Computed values

| crystal | symmetry | system | theory | drift mobility at 300 K (a) [cm²/(V s)] | drift mobility at 300 K (c) [cm²/(V s)] |
|---|---|---|---|---|---|
| wurtzite aluminum nitride | P63mc, #186 | n-type carriers | PBEsol on HSE06 bands | 890 | 550 |